Simulation summary

According to ωB97X-D3(BJ), the product complex for the gas-phase ligand-exchange reaction GaHF$_2$ + AlH$_3$ → GaH$_2$F + AlH$_2$F (singlet) has a Ga-F distance (bond that the reaction breaks) of 3.70 Å, a Ga-F Mayer bond order (bond that the reaction breaks) of 0.00, a Al-H distance (bond that the reaction breaks) of 3.61 Å, a Al-H Mayer bond order (bond that the reaction breaks) of 0.00, a Ga-H distance (bond that the reaction forms) of 1.55 Å and a Ga-H Mayer bond order (bond that the reaction forms) of 0.96.